First-principles data

r2SCAN+U predicts that Fe6Mn6Zn11O32 [R32, No. 155] has a bulk modulus of 176 GPa. r2SCAN gives Ni2GeSi [Pmc21, No. 26] a bulk modulus of 164 GPa. r2SCAN gives orthorhombic NbO(PO4) [Pnma] a bulk modulus of 60 GPa. r2SCAN+rVV10 predicts that Zn3K2Se4 [P-4m2, No. 115] has a bulk modulus of 44 GPa.